Calculated properties

PbFCl(11-20) slab in P63/mmc, No. 194, 8.5-Å-thick slab by r²SCAN → surface energy 0.3 J/m2
ordered AlP0.5As0.5(11-20) slab in R-3m, No. 166, 12.7-Å-thick slab by r²SCAN (remark: doubtful: it includes the strain energy of another functional's geometry) → surface energy 0.8 J/m2
Cd3S2Se(11-20) slab in P3m1, No. 156, 8.5-Å-thick slab by GGA-PBE → surface energy 0.3 J/m2
alpha-Co(0001) slab in P63/mmc, No. 194, 13.9-Å-thick slab by EAM (force field) → surface energy 2.3 J/m2 [experiment: Co (β (HCP), P63/mmc): mean surface energy = 2.1 J/m²]
MgTiO3 in C2/m, (001) surface, 17.8 Å film by r²SCAN (remark: doubtful: it includes the strain energy of another functional's geometry) → surface energy 0.9 J/m2
gamma-LiAlO2(001) slab, 7.8-Å-thick slab by GGA-PBEsol → surface energy 1.7 J/m2
WIrO4 (tungsten iridium oxide) in Cmmm, No. 65, (010) face, 6.7-Å-thick slab by r²SCAN (remark: doubtful: it includes the strain energy of another functional's geometry) → surface energy 1.2 J/m2
2H-AlP(10-10) slab, 6.7-Å-thick slab by PET-MAD-S 1.6 (machine-learned potential) → surface energy 0.9 J/m2
Rb2PdAgF6 in I4/mmm, (100) surface, 6.1 Å film by GGA-PBEsol → surface energy 0.4 J/m2
NiSi2 (nickel silicide) in Fm-3m, No. 225, (111) face, 6.2-Å-thick slab by GGA-PBE (remark: doubtful: it includes the strain energy of another functional's geometry) → surface energy 1.1 J/m2
rock-salt ZnO in Fm-3m, (110) surface, 6.0 Å film by PET-OMAD-S (machine-learned potential) → surface energy 1.5 J/m2
ordered Sc0.75In0.25N(11-20) slab in R-3m, No. 166, 6.4-Å-thick slab by GGA-PBE (remark: doubtful: it includes the strain energy of another functional's geometry) → surface energy 2.1 J/m2